When Tb2Au2In in #127 is calculated with r²SCAN+rVV10, the modulus of elasticity in shear is 35 GPa and the Young's modulus is 94 GPa.